crystal	case	functional	remark	Sm segregation energy relative to the central layer of the film, negative for favorable segregation [eV per Sm]
freestanding (001)-oriented Hf₀.₅Zr₀.₅O₂ thin film 6 cation layers thick, cut from the ferroelectric orthorhombic Pca2_1 phase	polar axis c, Hf and Zr in alternate planes, 1×2 cell, with 2 × (OH⁻ added on the positive face and H⁺ added on the negative face), doped with 2 Sm for Hf and 1 O vacancy per 53 Å² cell, dopants in the outermost cation layer at the polarization's negative face	r2SCAN on r2SCAN+rVV10 geometries	the same calculation in r2SCAN+rVV10 missed its lab check; includes a lasting rearrangement of the host; the doped film is only metastable with the dopants in the middle; includes a rearrangement of a face with the dopants in the middle	-0.438